DFT results

[MN15] orthorhombic MgSiN2 [Pna21], at 4 GPa: theoretical band-gap energy = 7.48 eV [experiment: MgSiN2 (Pna21) at ambient pressure: band gap = 5.6 eV (X-ray emission and absorption)]
[r2SCANh+SOC] CuHg2InS4 [Pmn2_1]: theoretical band-gap energy = 0.57 eV
[HSE06 hybrid DFT] Nb8Re [I4/mmm], at 16 GPa: theoretical band-gap energy = 0.00 eV
[r2SCAN meta-GGA] VRu3O8 [C2/m], at 5 GPa: theoretical band-gap energy = 0.00 eV
[DFT (PBEsol)] Zn7S5Se2 [C2/m]: theoretical band-gap energy = 0.00 eV
[PBEsol+DMFT] Co2Zn2Ni3 [R3m]: theoretical band-gap energy = 0.00 eV
[HSE06 hybrid DFT] murdochite-type Mg6MnO8: theoretical band-gap energy = 4.17 eV
[DFT (PBEsol)] HfO2 [Pbcn]: theoretical band-gap energy = 4.76 eV [experiment: HfO2 (phase not stated): band gap = 5.9 eV]